| Crystal | Symmetry | Method | Result |
|---|---|---|---|
| C₂H₇N₇O | No. 14 | r2SCAN+rVV10 | conduction-band effective mass along a 5.4 m_0 |
| CuZnTe2 | I-42d | r2SCAN+rVV10 | real dielectric function ε1(633 nm) 0.83; absorptive part ε2 of the complex permittivity for 633 nm light 0.89 |
| Ag₂SbBr₅ | No. 8 | r2SCAN+rVV10 | electron effective mass m* 0.63 m_0 |
| HfCo₄Ga | No. 216 | r²SCAN | shortest Co–Co distance 2.39 Å; dNN(Co–Ga) 2.81 Å; dNN(Hf–Co) 2.81 Å |
| Ba₃In₂Ge₃ | No. 63 | r²SCAN | dNN(In–Ge) 2.80 Å; dNN(Ba–Ge) 3.25 Å |
| Fe₃Ir | No. 194 | r²SCAN | DOS at EF with SOC 0.76 per eV per atom; atomisation energy per atom including spin-orbit effects 5.05 eV per atom |
| Na₃Ba(NO₃)₄ | No. 155 | r²SCAN | dNN(N–O) 1.25 Å; dNN(Na–O) 2.32 Å; dNN(Ba–O) 2.68 Å |
| Pd2Tl | Pnma | r²SCAN | G 29.2 GPa; modulus of elasticity in tension 81.5 GPa; negative ratio of transverse to axial strain 0.39; ρ 13.3 g/cc; modulus of hydrostatic compression 128 GPa; universal elastic anisotropy (AU) 1.1 |
| Tl₂SrF₈ | No. 12 | r²SCAN | dNN(Tl–F) 2.24 Å; dNN(Sr–F) 2.52 Å |
| Mg4Pt2GaSi | P-6m2 | r²SCAN | maximum ρλ over the transport axes 269 ×10⁻¹⁶ Ω m² |
| Ba5Sb2O2 | P4/mmm | r2SCAN+rVV10 | K0 42 GPa |
| Li₃TmSc₂Se₆ | No. 12 | r2SCAN shifted to the HSE06 gap | n(589 nm, E ⊥ ab) 2.62; refractive index along the b axis at 589 nm 2.86; a-axis refractive index at 589 nm 2.86 |
| Cs₃K₂AuBi₂ | No. 166 | r2SCAN+rVV10 | dNN(Au–Bi) 2.75 Å; dNN(K–Bi) 3.64 Å; dNN(Cs–Au) 3.70 Å; dNN(Cs–K) 3.89 Å |
| Ba₄PtSn | No. 15 | r²SCAN | DOS at EF with SOC 0.61 per eV per atom |
| MnPd₁₅Zn₄ | No. 123 | r²SCAN | average Mn Bader charge 0.98 e; average Pd Bader charge -0.22 e; average Zn Bader charge 0.58 e |
| V₂Cr₂C₃ | No. 12 | r²SCAN | absolute value of eQV_zz/h at the chromium nucleus 10.8 MHz; highest NQR transition frequency for Cr 5.38 MHz |